DFT results

[MGGAC] CaMoAsO6 (P312): magnetic moment = 0.11 μB/atom
[r2SCAN-L] hexagonal Mn3Ge (P63/mmc): magnetic moment = 2.38 μB/atom [experimental value: Mn3Ge (D0_22, I4/mmm): saturation moment per atom = 0.23 μB (298 K, composition Mn3.4Ge)]